Simulation summary

Crystal, Symmetry, System, Theory, Result
U2CuLi3S6, P-1, -, r2SCAN, atomic volume 20.5 Å^3/atom
RbK2Au3As2, R-3m, -, r2SCAN+rVV10, calculated SOC-corrected minimum direct gap 0.84 eV
BiNiO3, P-1, -, r2SCAN+U, K_0 126 GPa
Sc6P3TeS2, C2/m, -, r2SCAN, imaginary part of the interband dielectric function at 3 eV 8.3; imaginary part of the interband dielectric function at 5 eV 8.8
Pt4Pd2La2Si, I4/mmm, -, r2SCAN, per-atom electron population of the occupied Pt(5d) states 9.0; DOS-weighted average of E − E_F over occupied Pt 5d states -3.55 eV; per-atom electron population of the occupied Si(3p) states 2.9; DOS-weighted average of E − E_F over occupied Si 3p states -4.53 eV
Ni6NbHf, P-6m2, -, r2SCAN, reflectance at a wavelength of 450 nm 64 %; reflectance at a wavelength of 550 nm 64 %; reflectance at a wavelength of 633 nm 61 %; reflectance at a wavelength of 650 nm 61 %
ordered Mg0.5Cd0.5Se, Pmn21, -, r2SCAN+rVV10, electron density-of-states effective mass 0.15 m0; electron effective density of states (Nc) at 300 K 1.5e+18 cm^-3; energy separation between the two lowest conduction bands 1.30 eV; effective hole mass 0.72 m0; hole DOS effective mass 2.0 m0; effective DOS N_v (T = 300 K) 7e+19 cm^-3
TaAgTl2S4, P21/c, -, r2SCAN+rVV10, effective mass m_n* for electrons 2° away from the c axis 0.65 m0; electron effective mass m_e* along the b direction 1.8 m0; m_e* at 2° from the (100) plane normal 19 m0
SnY6Ge2Te3, C2/m, -, HSE06, calculated E_g (with SOC) 0.00 eV
BiRb2F5, Pnma, -, r2SCAN, formation enthalpy -2.83 eV atom⁻¹
orthorhombic lanthanum copper oxide, -, -, r2SCAN shifted to the HSE06 gap, "n (E ∥ a, λ = 589 nm) 2.34; b-axis refractive index at 589 nm 2.08; refractive index at 589 nm for light polarized along c 2.39"
Ir3RhLa6, P21/m, 193Ir Mössbauer spectrum, r2SCAN, mean IS (vs. metallic Ir) 3.47 mm/s